A neutral nitrogen interstitial defect in monoclinic Ca3Ag2Al9 (C2/m, no. 12) (28-atom cell, from the pure elements) was studied in PBEsol+D3(BJ) (remark: doubtful: it includes the strain energy of another functional's geometry), where its E_form equals -1.25 eV.